r2SCAN gives monoclinic Re8RuOs in C2 a formation energy per atom of -0.06 eV per atom.

r2SCAN gives Cs4Hg3ZnIn4Te12 in C2/c a formation energy per atom of -0.73 eV per atom.

r2SCAN predicts that Pd5B2 in C2/c has a formation energy per atom of -0.26 eV per atom. In the lab, it shows a formation enthalpy of -179.3 kJ/mol, or -0.2655 eV/atom (Mn5C2 type).

r2SCAN+rVV10 predicts that tetragonal K2MgSiTe4 in I-42m has a formation energy per atom of -0.88 eV per atom.

r2SCAN predicts that tetragonal Tl4PbBi3 in P4/mmm has a formation energy per atom of 0.02 eV per atom.

r2SCAN predicts that BiGeAsO6 in P312 has a formation energy per atom of -1.55 eV per atom.

r2SCAN+rVV10 predicts that Pd4Ag3H3 in R-3m has a formation energy per atom of -0.07 eV per atom.

r2SCAN predicts that orthorhombic tantalum hemicarbide in Pnnm has a formation energy per atom of -0.65 eV per atom. As measured, Ta2C (P-3m1) has a formation enthalpy of -51 kcal/mol (298 K).

r2SCAN gives Sc3Hf4Ir4Pt3Sb7 in R3m a formation energy per atom of -1.15 eV per atom.

r2SCAN predicts that tetragonal Li2CdGeS4 in I-42m has a formation energy per atom of -1.00 eV per atom.

r2SCAN gives orthorhombic La5Ni2Al3 in Cmcm a formation energy per atom of -0.42 eV per atom.

HSE06 gives monoclinic BeGe4O9 in Pm a formation energy per atom of -1.84 eV per atom.

r2SCAN gives DyInO3 in R-3 a formation energy per atom of -2.83 eV per atom.

r2SCAN+rVV10 gives tetragonal ordered LiMg0.5Cd0.5Bi in P-4m2 a formation energy per atom of -0.42 eV per atom.

r2SCAN predicts that orthorhombic Zr2Nb2MoN6 in Cmcm has a formation energy per atom of -1.48 eV per atom.

r2SCAN predicts that rhombohedral BiAlO3 has a formation energy per atom of -2.26 eV per atom.